TlCa2TaO6 (R3) by r²SCAN shifted to the HSE06 gap → refractive index at long wavelengths 2.07, electronic permittivity 4.30, refractive index at 589 nm 2.14, birefringence at long wavelengths 0.058, birefringence at 589 nm 0.063, Abbe number 23
InTl3At4 (I4/mmm) by r²SCAN+rVV10 shifted to the HSE06 gap → refractive index at long wavelengths 2.73, electronic permittivity 7.43, refractive index at 589 nm 3.20, birefringence at long wavelengths 0.007, birefringence at 589 nm 0.069, onset of direct absorption at 1 per μm 1.63 eV
ordered Hf0.25Ti0.75O2 (P-1) by r²SCAN shifted to the HSE06 gap → refractive index at long wavelengths 2.35, electronic permittivity 5.52, refractive index at 589 nm 2.43, birefringence at long wavelengths 0.118, birefringence at 589 nm 0.137, Abbe number 23
Mn2PdCl8 (C2/m) by r²SCAN+U+rVV10 shifted to the HSE06 gap → refractive index at long wavelengths 2.19, electronic permittivity 4.78, refractive index at 589 nm 2.50, birefringence at long wavelengths 0.490, birefringence at 589 nm 1.243, onset of direct absorption at 1 per μm 1.98 eV
FeOF (Pmn21) by r²SCAN+U shifted to the HSE06 gap → refractive index at long wavelengths 1.98, electronic permittivity 3.93, refractive index at 589 nm 2.07, birefringence at long wavelengths 0.173, birefringence at 589 nm 0.203, Abbe number 16
K2NdP2S7 (P21/c) by r²SCAN+rVV10 shifted to the HSE06 gap → refractive index at long wavelengths 2.17, electronic permittivity 4.69, refractive index at 589 nm 2.25, birefringence at long wavelengths 0.109, birefringence at 589 nm 0.129, Abbe number 18
NpBr3F (Ima2) by r²SCAN+rVV10 shifted to the HSE06 gap → refractive index at long wavelengths 2.04, electronic permittivity 4.15, refractive index at 589 nm 2.16, birefringence at long wavelengths 0.113, birefringence at 589 nm 0.158, onset of direct absorption at 1 per μm 2.53 eV
LuCuS2 (Pnma) by r²SCAN shifted to the HSE06 gap → refractive index at long wavelengths 2.60, electronic permittivity 6.74, refractive index at 589 nm 2.78, birefringence at long wavelengths 0.115, birefringence at 589 nm 0.165, Abbe number 10
C18H17ClFNOS (P21) by r²SCAN+rVV10 shifted to the HSE06 gap → refractive index at long wavelengths 1.75, electronic permittivity 3.06, refractive index at 589 nm 1.79, birefringence at long wavelengths 0.096, birefringence at 589 nm 0.103, Abbe number 24
ordered SrSe0.25S0.75 (C2/m) by r²SCAN+rVV10 shifted to the HSE06 gap → refractive index at long wavelengths 2.10, electronic permittivity 4.42, refractive index at 589 nm 2.19, birefringence at long wavelengths 0.001, birefringence at 589 nm 0.001, Abbe number 17
ordered Mg0.25Cd0.75O (Pmmm) by r²SCAN shifted to the HSE06 gap → refractive index at long wavelengths 2.13, electronic permittivity 4.55, refractive index at 589 nm 2.24, birefringence at long wavelengths 0.036, birefringence at 589 nm 0.056, onset of direct absorption at 1 per μm 2.77 eV
aluminum chromium selenide (AlCrSe3) (Cmc21) by r²SCAN+rVV10 shifted to the HSE06 gap → refractive index at long wavelengths 2.86, electronic permittivity 8.16, refractive index at 589 nm 3.39, birefringence at long wavelengths 0.147, birefringence at 589 nm 0.371, onset of direct absorption at 1 per μm 1.69 eV
barium neodymium tungsten oxide (Ba2NdWO6) (C2/m) by r²SCAN+U shifted to the HSE06 gap → refractive index at long wavelengths 2.19, electronic permittivity 4.81, refractive index at 589 nm 2.32, birefringence at long wavelengths 0.037, birefringence at 589 nm 0.131, onset of direct absorption at 1 per μm 2.50 eV
thallium copper scandium sulfide (TlCuSc2S4) (Cmcm) by r²SCAN shifted to the HSE06 gap → refractive index at long wavelengths 2.83, electronic permittivity 8.02, refractive index at 589 nm 3.14, birefringence at long wavelengths 0.090, birefringence at 589 nm 0.230, onset of direct absorption at 1 per μm 1.83 eV
rubidium copper hydride (RbCu2H3) (Cmcm) by r²SCAN shifted to the HSE06 gap → refractive index at long wavelengths 2.10, electronic permittivity 4.39, refractive index at 589 nm 2.28, birefringence at long wavelengths 0.442, birefringence at 589 nm 0.629, Abbe number 6.2
barium cerium thorium oxide (Ba2CeThO6) (P21/c) by r²SCAN shifted to the HSE06 gap → refractive index at long wavelengths 1.98, electronic permittivity 3.92, refractive index at 589 nm 2.02, birefringence at long wavelengths 0.018, birefringence at 589 nm 0.019, Abbe number 32
CsK2Au3P2 (R-3m) by r²SCAN+rVV10 shifted to the HSE06 gap → refractive index at long wavelengths 2.85, electronic permittivity 8.11, refractive index at 589 nm 3.72, birefringence at long wavelengths 0.301, birefringence at 589 nm 0.962, onset of direct absorption at 1 per μm 1.70 eV
K2CuCl3F (Amm2) by r²SCAN+rVV10 shifted to the HSE06 gap → refractive index at long wavelengths 1.64, electronic permittivity 2.68, refractive index at 589 nm 1.68, birefringence at long wavelengths 0.169, birefringence at 589 nm 0.211, Abbe number 16
Na3ScP2O8 (C2/m) by r²SCAN shifted to the HSE06 gap → refractive index at long wavelengths 1.62, electronic permittivity 2.61, refractive index at 589 nm 1.63, birefringence at long wavelengths 0.023, birefringence at 589 nm 0.025, Abbe number 63
CH4N6 (P21/c) by r²SCAN+rVV10 shifted to the HSE06 gap → refractive index at long wavelengths 1.70, electronic permittivity 2.89, refractive index at 589 nm 1.73, birefringence at long wavelengths 0.315, birefringence at 589 nm 0.339, Abbe number 39
Sc2CF2 (R-3m) by r²SCAN+rVV10 shifted to the HSE06 gap → refractive index at long wavelengths 2.50, electronic permittivity 6.23, refractive index at 589 nm 3.03, birefringence at long wavelengths 0.367, birefringence at 589 nm 0.902, onset of direct absorption at 1 per μm 2.33 eV
cesium barium chloride (Cs2BaCl4) (Pbam) by r²SCAN+rVV10 shifted to the HSE06 gap → refractive index at long wavelengths 1.60, electronic permittivity 2.57, refractive index at 589 nm 1.62, birefringence at long wavelengths 0.011, birefringence at 589 nm 0.011, Abbe number 48
UAg3Br2Cl6 (C2/m) by r²SCAN+U shifted to the HSE06 gap → refractive index at long wavelengths 2.01, electronic permittivity 4.04, refractive index at 589 nm 2.33, birefringence at long wavelengths 0.122, birefringence at 589 nm 0.308, onset of direct absorption at 1 per μm 1.97 eV
barium zinc beryllium oxide (BaZnBe2O4) (P-62c) by r²SCAN shifted to the HSE06 gap → refractive index at long wavelengths 1.82, electronic permittivity 3.30, refractive index at 589 nm 1.84, birefringence at long wavelengths 0.027, birefringence at 589 nm 0.033, Abbe number 40
HfBaOS2 (P4/mmm) by r²SCAN shifted to the HSE06 gap → refractive index at long wavelengths 2.43, electronic permittivity 5.91, refractive index at 589 nm 2.63, birefringence at long wavelengths 0.210, birefringence at 589 nm 0.365, onset of direct absorption at 1 per μm 2.22 eV
rubidium calcium cadmium chloride (RbCaCdCl5) (C2/c) by r²SCAN+rVV10 shifted to the HSE06 gap → refractive index at long wavelengths 1.64, electronic permittivity 2.70, refractive index at 589 nm 1.67, birefringence at long wavelengths 0.029, birefringence at 589 nm 0.032, Abbe number 41
thallium strontium cobalt oxide (TlSr2CoO5) (Cmc21) by r²SCAN+U shifted to the HSE06 gap → refractive index at long wavelengths 2.17, electronic permittivity 4.71, refractive index at 589 nm 2.30, birefringence at long wavelengths 0.063, birefringence at 589 nm 0.104, Abbe number 9.8
calcium uranium oxide (CaU2O7) (R-3m) by r²SCAN shifted to the HSE06 gap → refractive index at long wavelengths 2.47, electronic permittivity 6.08, refractive index at 589 nm 2.62, birefringence at long wavelengths 0.058, birefringence at 589 nm 0.128, Abbe number 11
lithium manganese indium bromide (LiMnInBr4) (P21/m) by r²SCAN+U+rVV10 shifted to the HSE06 gap → refractive index at long wavelengths 1.99, electronic permittivity 3.96, refractive index at 589 nm 2.06, birefringence at long wavelengths 0.081, birefringence at 589 nm 0.095, Abbe number 18
barium strontium uranium oxide (Ba2SrUO6) (P21/c) by r²SCAN shifted to the HSE06 gap+SOC → refractive index at long wavelengths 1.92, electronic permittivity 3.69, refractive index at 589 nm 1.96, birefringence at long wavelengths 0.017, birefringence at 589 nm 0.018, Abbe number 36
lanthanum niobate (I41/amd) by r²SCAN shifted to the HSE06 gap → refractive index at long wavelengths 1.93, electronic permittivity 3.74, refractive index at 589 nm 1.97, birefringence at long wavelengths 0.137, birefringence at 589 nm 0.146, Abbe number 38 [measured: LaNbO4 (fergusonite, C2/c): refractive index 2.094 (single crystal, middle principal value)]
magnesium gallium chromium oxide (MgGaCrO4) (P4122) by r²SCAN+U shifted to the HSE06 gap → refractive index at long wavelengths 1.90, electronic permittivity 3.60, refractive index at 589 nm 1.93, birefringence at long wavelengths 0.003, birefringence at 589 nm 0.004, Abbe number 41